Computed values

With r2SCAN, we obtain for LiNa3O6Tc2 (C2/m) a largest sphere-integrated spin magnetisation of 1.70 μ_B.